formula & space group & functional & absorption of a small sphere in water (400 to 700 nm) [μm²/μm³] & absorption of a small sphere in water (700 to 1350 nm) [μm²/μm³] \\
\hline
Ni$_{3}$TiSc$_{2}$ & Immm & r²SCAN & 14 & 5.1 \\
Y$_{6}$As$_{2}$P$_{3}$Se & C2/m & r²SCAN & 10 & 4.8 \\
Mg3Ni2Si3 & Cmcm & r²SCAN & 16 & 5.4 \\
Al$_{12}$Ni$_{6}$Sr & R$\bar{3}$m & r²SCAN & 12 & 3.9 \\
CuPd$_{2}$Nb$_{3}$ & P4/mmm & r²SCAN & 15 & 3.4 \\
PtPd$_{6}$Zr & P4/mmm & r²SCAN & 11 & 4.8 \\
Cu2Sn3 & R-3c & r²SCAN & 7.9 & 1.8 \\
Zr2IrGa3 & Cm & r²SCAN & 12 & 5.0 \\
Sn$_{2}$In$_{3}$AgS$_{8}$ & R3m & r²SCAN & 5.2 & 3.4 \\
Zn$_{3}$Mg$_{9}$La & C2/m & r²SCAN & 11 & 2.5 \\
La2PdAgAs2O2 & P-4m2 & r²SCAN & 7.7 & 16 \\
MoScN$_{2}$ & R$\bar{3}$m & r²SCAN & 19 & 4.2 \\